When LuAlO3 in Pnma is calculated with HSE06, the calculated least direct gap is 7.83 eV and the calculated band gap with spin-orbit coupling is 7.80 eV. We ran HSE06 on CaSe3 in P-421m and found that its calculated least direct gap is 2.05 eV and its calculated band gap with spin-orbit coupling is 1.82 eV. When pyrochlore Dy2Sn2O7 is calculated with HSE06 (remark: 4f levels left out), the calculated least direct gap is 4.53 eV and the calculated band gap with spin-orbit coupling is 4.52 eV. When Na3SbTe3 in P213 is calculated with r2SCANh, the calculated least direct gap is 2.33 eV, the calculated band gap with spin-orbit coupling is 2.10 eV, the density is 4.25 g/cm³ and the energy above competing phases is 3 meV/atom.